Simulation summary

When Pb substituting for Bi in BaCuBiTe3 [P-1] (1 in 6) is calculated with MACE-MPA-0 (machine-learned potential), the substitution energy is -0.37 eV.
We ran HISS on the point defect O_i^{0} in RuMgAs [Pnma, #62] (24 atoms/cell) and found that its density of states within about 0.4 eV of the Fermi level is 0.294 states/eV per atom.
When InCuGeSe4 [C2, #5] is calculated with HSE06, the volume is 26.0 Å³/atom.
We ran PBEsol on a (100) slab of CsAsF4 (cesium tetrafluoroarsenate(III)) [C2, #5] (7.6 Å thick film) and found that its surface energy is 0.07 J/m2.
When a (110) film of RuPtP (about 8 Å thick) is calculated with HISS+SOC, the calculated band gap is 0.00 eV.
We ran PBEsol on the (110) surface of BeCN2 [I-42d] (8.1 Å film) and found that its calculated band gap is 4.34 eV.
We ran optB88-vdW on a (010)-oriented slab of OsTe2 (osmium ditelluride) (ca. 13 Å thick, outermost tellurium exchanged for selenium) and found that its ionization energy is 5.01 eV.
When NiCoZr2(010) [P2_1/m, #11] (8.0 Å thick film) is calculated with HSE06, the density of states within about 0.2 eV of the Fermi level is 0.566 states/eV per atom.